Formula & Symmetry & Case & Theory & Remark & Result \\
\hline
MgCd4S3Se2 & R3m & - & PET-MAD-S 1.6 (machine-learned potential) & without LO-TO splitting & highest optical phonon frequency at Γ 368 1/cm \\
HfTi2Fe3Ir3Ga3 & Imm2 & - & PBEsol & - & volume per atom 13.5 Å³/atom \\
Co4Pt & I4/m & (110) surface, 12.0 Å film & PBEsol & - & magnetic moment 1.48 μB/atom \\
SrLa4 & I4/mmm & (101) face, 11.0 Å film & r2SCAN+D3(BJ)+SOC & - & electron work function 2.78 eV \\
Sr2NiSi3 & P-62m & - & r2SCAN & - & formation energy from the elements -0.53 eV/atom \\
YbCoIn5 & P4/mmm & - & r2SCAN+rVV10 & doubtful: the average over energy may be far from the value at the Fermi level itself, and can even change the other way & near-Fermi-level density of states (DOS, window half-width ≈ 0.4 eV) 1.388 states/eV per atom \\
MgPt3 & Pm-3m & neutral magnesium vacancy (VMg), 32-atom cell, Pt-rich & r2SCAN+SOC & - & defect formation energy 0.77 eV \\
Sr2Ca6Ir & Fm-3m & - & BEEF-vdW & - & near-Fermi-level density of states (DOS, window half-width ≈ 0.4 eV) 0.924 states/eV per atom \\
Ge5S2Se2Te & Cm & (010) face, 5.9 Å film & SG4 & - & conduction band minimum below the vacuum level 4.10 eV \\
NiAgCu2Al6 & P3m1 & substitutional manganese impurity at the nickel site (MnNi), 1 in 4 & HSE06 & - & substitution energy E_sub 2.33 eV \\
Pt2NiCu5 & Pbam & neutral nickel-on-copper antisite defect (NiCu) (site 3 of 3), 32-atom cell & r2SCAN & - & mean outward relaxation of the nearest neighbours around the defect -0.011 Å; maximum change in position of a host atom 0.022 Å \\
Nb5GaSn2 & C2/c & (001) face, 11.5 Å film & rev-vdW-DF2 & - & electron work function 4.28 eV \\